Simulation summary

Crystal	Case	Theory	Remark	Infrared intensity (per cell, field normal to the surface) [km/mol]
α-cristobalite SiO2(101) slab bearing 4.9 single silanols (≡Si-OH) per square nanometer of surface	band of the bend of OH bonded to Si (mixed with the Si-O stretch of OH bonded to Si; motion of the slab's own bonds; one mode per cell) at the reacting site before the step O-SiMe3* + SiH2Cl2 → O-SiH2Cl* + SiMe3Cl (earlier: SiMe3(NMe2) binds at O-H and loses NMe2 as HNMe2), 1.6 nm² cell	rev-vdW-DF2	not checked against measurements	4.7